Simulation summary

crystal; symmetry; theory; remark; top zone-centre optical mode [cm-1]
Bi2OS2; Ibam, No. 72; r²SCAN+rVV10; "has imaginary modes; without LO-TO splitting"; 451
AlGaCa2O5; Ima2, No. 46; DFT-r2SCAN; without LO-TO splitting; 770